| Compound | Space group | Theory | Result |
|---|---|---|---|
| K2Li12Te7 | P-3 | DFT-r2SCAN | mean Bader basin volume V_Bader of K 22.1 Å^3; mean Bader basin volume V_Bader of Li 4.2 Å^3; mean Bader basin volume V_Bader of Te 58.5 Å^3 |
| Y4Pt5Zn | C2/m | DFT-r2SCAN | spectral width of the indefinite-permittivity range 0.00 eV; ⟨ε2^inter⟩ (800–2500 nm) 42 |